Simulation summary

compound; case; theory; remark; result
clean w-ZnO(101̄0); ligand transfer O* + Htfac → O-H* + tfac* (tfac = trifluoroacetylacetonate), which hands tfac to a top Zn atom (originally bonded to 3 O), 1.34 nm² slab cell; r²SCAN+rVV10; "the saddle covers only a later part of the step; the saddle may be that of another motion"; "Bader charge of the reacting Zn atom at the transition state 1.29 e; Bader charge of the reacting H atom at the transition state 0.66 e"
amorphous InGaZnO4 with 6.9 OH per nm²; "reaction [C6H6N]* + MoO2Cl2 → Cl* + [C6H6N]MoO2Cl at a full inhibitor layer of aniline (bound by aniline + OH* → C6H6N* + H2O; 4.3 per nm²), less one molecule per cell,, 1.16 nm² cell"; r²SCAN+rVV10; "an unconfirmed saddle; one patch of a glass that a learned potential made; the slab has a lower form"; "Bader charge of the reacting Zn atom at the transition state 1.29 e; Bader charge of the reacting N atom at the transition state -1.28 e; Bader charge of the reacting Mo atom at the transition state 2.49 e; Bader charge of the reacting Cl atom at the transition state -0.62 e"